Computed values

formula	case	theory	remark	Maxwellian electron-impact ionization rate coefficient at T<sub>e</sub> = 2 eV [m³/s]	Maxwellian electron-impact ionization rate coefficient at T<sub>e</sub> = 3 eV [m³/s]	Maxwellian electron-impact ionization rate coefficient at T<sub>e</sub> = 5 eV [m³/s]	Maxwellian electron-impact ionization rate coefficient at T<sub>e</sub> = 10 eV [m³/s]
gaseous Ta(OMe)	name: methoxotantalum	binary-encounter-Bethe (BEB) theory on Hartree-Fock orbitals with an ωB97M-V threshold	not checked against measurements; Hartree-Fock's electronic state may differ from DFT's	1.6e-15	7.1e-15	2.8e-14	9.9e-14
gaseous Mo(CO)4(PF3)	name: tetracarbonyl(trifluorophosphine)molybdenum	binary-encounter-Bethe (BEB) theory on Hartree-Fock orbitals with an ωB97M-V threshold	not checked against measurements; Hartree-Fock's electronic state may differ from DFT's	6.2e-16	3.9e-15	2.2e-14	1.1e-13
gaseous HfCpH2	name: (cyclopentadienyl)dihydridohafnium	binary-encounter-Bethe (BEB) theory on Hartree-Fock orbitals with an ωB97M-V threshold	not checked against measurements; Hartree-Fock's electronic state may differ from DFT's	1.2e-15	6.3e-15	3.1e-14	1.3e-13
gaseous PdS	name: palladium monosulfide	binary-encounter-Bethe (BEB) theory on Hartree-Fock orbitals with an ωB97M-V threshold	not checked against measurements; Hartree-Fock's electronic state may differ from DFT's	5.2e-16	3.4e-15	1.8e-14	7.7e-14
gaseous VEtCl3	name: trichloro(ethyl)vanadium	binary-encounter-Bethe (BEB) theory on Hartree-Fock orbitals with an ωB97M-V threshold	not checked against measurements; Hartree-Fock's electronic state may differ from DFT's	3.8e-16	3.2e-15	2.2e-14	1.2e-13
gaseous Hf(NMe2)(OH)3	name: (dimethylamido)trihydroxohafnium	binary-encounter-Bethe (BEB) theory on Hartree-Fock orbitals with an ωB97M-V threshold	not checked against measurements; Hartree-Fock's electronic state may differ from DFT's	5e-16	3.3e-15	2e-14	1.1e-13
gaseous BHF	name: fluorohydridoboron	binary-encounter-Bethe (BEB) theory on Hartree-Fock orbitals with an ωB97M-V threshold	not checked against measurements	1.1e-16	7.2e-16	4e-15	2e-14
gaseous HfCp(NMe2)2	name: (cyclopentadienyl)bis(dimethylamido)hafnium	binary-encounter-Bethe (BEB) theory on Hartree-Fock orbitals with an ωB97M-V threshold	not checked against measurements; Hartree-Fock's electronic state may differ from DFT's	2.7e-15	1.2e-14	5.5e-14	2.4e-13